crystal  space group  theory  elastic Debye temperature [K]
ordered HfPtZn0.5Hg0.5  C2/m, #12  DFT-HSE06  264.8